Simulation summary

With derived from a search for surface states (r²SCAN+rVV10), we obtain for MgBe₂Te₃ [Cc, #9] (remark: may differ on a face or cut of like energy) a bulk bandgap retention at the surface with a semilocal functional of 93 %.
With derived from a search for surface states (r²SCAN+rVV10), we obtain for Ag2BeSiSe2S2 [C2] (remark: a learned potential puts a cut that couldn't be used 0.13 J/m² lower) a bulk bandgap retention at the surface with a semilocal functional of 93 %.
With derived from a search for surface states (r²SCAN+rVV10), we obtain for Si₂O₃Cl₂ [R3̄, #148] a bulk bandgap retention at the surface with a semilocal functional of 100 %.
Calculations on Ag₂MgSn₂Cl₈ [P1̄, #2] with derived from a search for surface states (r²SCAN+rVV10) (remark: may differ on a face or cut of like energy) yield a bulk bandgap retention at the surface with a semilocal functional of 99 %.
With derived from a search for surface states (r²SCAN), we obtain for Ba₂Al(PO₄)₂(OH) [P2₁/m, #11] a bulk bandgap retention at the surface with a semilocal functional of 75 %.
Calculations on MgZnBe₂Te₄ [I4̄, #82] with derived from a search for surface states (r²SCAN+rVV10) yield a bulk bandgap retention at the surface with a semilocal functional of 94 %.
With derived from a search for surface states (r²SCAN), we obtain for inverse spinel Mg₂TiO₄ [Imma, #74] (remark: may differ on a face or cut of like energy) a bulk bandgap retention at the surface with a semilocal functional of 76 %.
With derived from a search for surface states (r²SCAN+rVV10), we obtain for AgZnBeAlTe₄ [I4̄, #82] (remark: may differ on a face or cut of like energy) a bulk bandgap retention at the surface with a semilocal functional of 90 %.
With derived from a search for surface states (r²SCAN), we obtain for BeSi₄O₉ [C2, #5] (remark: may differ on a face or cut of like energy) a bulk bandgap retention at the surface with a semilocal functional of 89 %.
Calculations on Mg6SbAsN2 [Pmma] with derived from a search for surface states (r²SCAN+rVV10) (remark: may differ on a face or cut of like energy) yield a bulk bandgap retention at the surface with a semilocal functional of 76 %.
With derived from a search for surface states (r²SCAN), we obtain for SnTe₃O₈ [Ia3̄, #206] a bulk bandgap retention at the surface with a semilocal functional of 85 %.
Calculations on ZnHfN2 [P3m1] with derived from a search for surface states (r²SCAN) yield a bulk bandgap retention at the surface with a semilocal functional of 92 %.